Computed values

Crystal	Space group	Case	Method	Remark	Result
polar Pca2₁ phase of ZrO2 with 6.25 cat.% Al and compensating vacancies on 1.56% of O sites	-	(001)-oriented film, ε = +1% (biaxial), one Zr30Al2O63 special quasirandom structure, monodomain, x1 along the long cell axis, x3 along P referenced to fluorite	DFT (LDA)	not checked against measurements	elastic constant C44 63 GPa; elastic constant C55 43 GPa; elastic constant C66 88 GPa
Al2SiO5 with an amorphous structure	-	one H2 molecule, solute at rest in its lowest-energy site in one amorphous cell, centred 2.56 Å from the nearest atom of the solute-free host, minimum solute–host separation r(H–O) = 2.24 Å	r²SCAN+rVV10	a learned potential made the glass	Bader charge of the molecule -0.01 e; bond length in the molecule 0.748 Å; largest displacement of an atom of the glass 0.07 Å; strain energy of the glass 0.02 eV
a-In–Ga–Zn–O with cation ratio In:Ga:Zn = 2:1:3	-	H atom (of a hydroxyl; nearest O at 0.986 and 1.88 Å; its O has Zn at 2.07 Å (which has 5 O), In at 2.23 Å (6 O), In at 2.30 Å (6 O)) at interstitial H (charge +1; as a hydroxyl; nearest metals In at 2.3 Å, Zn at 2.5 Å, In at 2.6 Å, Zn at 3.0 Å and In at 3.1 Å)	LAK on r²SCAN geometries	such values missed their lab check, which had only other elements; a learned potential made the glass	quadrupole coupling C_Q of ²H 0.232 MHz; field-gradient asymmetry η 0.05
dissociative electron attachment to gas-phase SiH3(NC4H8) yielding H⁻ and SiH2(NC4H8)	-	ligand: pyrrolidino	CCSD(T)//ωB97X-D3(BJ)	not checked against measurements	thermochemical threshold energy at 0 K 3.07 eV
polar orthorhombic (Pca2_1) Hf0.5Zr0.5O2, La on 3.12% of cation sites, Al on 3.12% of cation sites, compensating O vacancies on 1.56% of O sites	-	zero stress, single Hf15Zr15LaAlO63 SQS, single domain, axis 1 ∥ long axis, axis 3 ∥ P (fluorite reference)	DFT-r2SCAN	not checked against measurements	elastic constant C44 89 GPa; elastic constant C55 83 GPa; elastic constant C66 115 GPa
the gas-phase ion-pair formation e⁻ + SiH3 → SiH2⁺ + H⁻ + e⁻	-	-	PBE0-D3(BJ)//ωB97X-D3(BJ)	not checked against measurements	thermochemical threshold energy at 0 K 11.38 eV
amorphous In-Ga oxide (In:Ga = 3:1)	-	In atom (bonded to 5 O; 3.77 Å from the defect) at an O vacancy (charge 0; the missing O was bonded to 3 In; nearest metals In at 1.7 Å, In at 2.0 Å, In at 2.1 Å, In at 3.7 Å and In at 3.7 Å)	DFT-r2SCAN	such values missed their lab check, which had only other elements; a learned potential made the glass; the structure isn't a minimum in HSE06; it may ionize in a larger cell	quadrupole coupling C_Q of ¹¹⁵In 138 MHz; field-gradient asymmetry η 0.62
β-Si3N4	P63/m, no. 176	C_Si–H_i pair, total spin moment of 1 μB in the -2 charge state and 0 μB in the -3 charge state, with a metastable structure in the -2 charge state	DFT-r2SCAN	one charge is never the lowest (negative U); the carrier changes its orbital on the way; such barriers missed their lab check, and real ones can be far lower	classical capture barrier from the configuration-coordinate curves (electron capture at charge -2) 0.12 eV; Marcus capture barrier (electron capture at charge -2) 0.02 eV; Marcus capture barrier (hole capture at charge -3) 0.15 eV